First-principles data

rev-vdW-DF2 run on the reaction Mo(C6H6)(CO)* → Mo(CO)* + C6H6* on Mo(110) (remark: close to its periodic image, so may depend on the cell's size) finished: TS Mo···C distance (bond cleavage) = 3.31 Å, ν_imag of the transition state (magnitude, slab frozen) = 100 cm^-1, net Bader charge of the adsorbate at the transition state = -1.95 e, zero-point energy correction to the forward activation energy = -0.01 eV
rev-vdW-DF2 run on Mo(CO)₆(ads) → Mo(CO)₅(ads) + CO(ads) on hexagonal MoSi₂(10-11) (Si termination) finished: TS Mo···C distance (bond cleavage) = 2.21 Å, ν_imag of the transition state (magnitude, slab frozen) = 55 cm^-1, net Bader charge of the adsorbate at the transition state = -0.20 e, zero-point energy correction to the forward activation energy = -0.03 eV
rev-vdW-DF2 run on reaction MoH(Cp)* → MoH* + (Cp)* on Si-terminated Mo3Si(110) finished: TS Mo···C distance (bond cleavage) = 2.68 Å, ν_imag of the transition state (magnitude, slab frozen) = 88 cm^-1, net Bader charge of the adsorbate at the transition state = -0.58 e, zero-point energy correction to the forward activation energy = -0.13 eV
rev-vdW-DF2 run on the reaction MoN(CO)* → MoN* + CO* on Mo/N-terminated β-Mo2N(001) (remark: the saddle is mainly another motion than the bond's breaking) finished: TS Mo···C distance (bond cleavage) = 3.27 Å, ν_imag of the transition state (magnitude, slab frozen) = 73 cm^-1, net Bader charge of the adsorbate at the transition state = -1.02 e, zero-point energy correction to the forward activation energy = -0.01 eV